| Compound | Symmetry | Case | Theory | Result |
|---|---|---|---|---|
| ZnN6 | C2 | +2.4% biaxial strain in the (010) plane, other dimensions held | CHGNet 0.3.0 (machine-learned potential) | E_strain 1.143 meV atom⁻¹; mean in-plane stress σ∥ (positive = tensile) 0.450 GPa |
| Cr4Ru | I4/m | (100)-plane biaxial strain: -3% | MACE-MPA-0 (machine-learned potential) | E_strain 26.01 meV atom⁻¹; mean in-plane stress σ∥ (positive = tensile) -11.38 GPa |
| potassium tantalate (KTaO3) | Pm-3m | shear strain of +0.75% between the [110] and [001] directions | PET-OMAD-S (machine-learned potential) | E_strain 0.206 meV atom⁻¹; shear stress τ 0.693 GPa |
| Ge3SnSe2Te2 | P4mm | uniaxial strain ∥ [110]: +1.6% | r²SCAN | E_strain 2.585 meV atom⁻¹; uniaxial stress (+ tensile, − compressive) 2.009 GPa |